Calculated properties

| Formula | Case | Theory | Remark | Lower limit of log10 of the uptake rate on TiN(100) over that on Si3N4 (150 °C) | Upper limit of log10 of the uptake rate on TiN(100) over that on Si3N4 (150 °C) |
|---|---|---|---|---|---|
| bare TiN(100) versus amorphous Si3N4 with 4.3 NH2 and 4.3 NH per nm² | initial uptake of bis(ethylcyclopentadienyl)ruthenium after the inhibitor acetic acid (100 Pa; a layer with a one-molecule gap in each cell wherever it stays), precursor at 10 Pa | transition-state theory on r2SCAN+rVV10 (no better than guessing on published processes) | this method missed its lab check on sticking probabilities; first steps on ideal surfaces, not a film's selectivity; one patch of a glass that a learned potential made; the limits are for a further step that takes 1 s or no time; the slab has a lower form; this approach missed its lab check on selectivity; uptake on Si3N4 is rough; uptake on TiN(100) is rough | 22.8 | 31.5 |